First-principles data

α-nickel(II) molybdate, platinum-for-nickel substitution (site 2 of 2), 1 of 4 replaced
functional: PBEsol
remark: doubtful: the moment doesn't fit the electron count, so bands are partly filled on this k-mesh
computed widest gap near the Fermi level: 0.226 eV
computed gap between filled and empty levels: 0.000 eV
lab value: undoped NiMoO4 (C2/m): band gap = 2.0 eV